DFT results

a photovoltaic cell's simulation (drift-diffusion from r2SCAN and HSE06, with an input set by hand) predicts that KSi₃As₃ in #55 (light: 520, lifetime: 1, gap: HSE06, bands: semilocal, electron mobility: 5100, hole mobility: 4300) (remark: with an input set by hand) has a cell efficiency under the laser at 520 nm of 48.4 %, an open-circuit voltage under the laser at 520 nm of 1.36 V, a short-circuit current per watt under the laser at 520 nm of 415 mA/W and a fill factor under the laser at 520 nm of 86 %.